{"formula": "SrSc2O4", "sg": "Ama2", "case": "+1% biaxial strain in the (010) plane", "xc": "hybrid DFT (HSE06)", "calculated minimum vertical band gap [eV]": 5.025}
{"formula": "ordered GaP₀.₆Sb₀.₄", "sg": "I-4m2", "xc": "PET-OMAD-S (machine-learned potential)", "formation energy per atom [eV per atom]": -0.2}